First-principles data

r²SCAN+rVV10 gives tetragonal Na$_{6}$BiSb (space group P4/nmm) a modulus of elasticity in shear of 13 GPa and a Young's modulus of 33 GPa.

r²SCAN+rVV10 predicts that CsCl-type TlI (space group Pm-3m) has a low-frequency dielectric constant of 40.6. As measured, it has a static permittivity of 29.6 (cubic, 293 K, at 10 kHz).

DFT (PBE) gives alpha-RbAlF$_{4}$ (space group P4/mbm) a bulk modulus B of 40 GPa.

hybrid DFT (HSE06) predicts that galena (PbS) (space group Fm-3m) has a calculated energy band gap of 0.87 eV. Experiment gives PbS (Fm-3m) a band gap of 0.41 eV (bulk).